First-principles data

V3NbN5 [Cm, No. 8] was studied in AM05 (remark: doubtful: it includes the strain energy of another functional's geometry), where its mixing energy relative to Nb4N5 and V4N5 in the I4/m structure equals 41.46 meV atom⁻¹.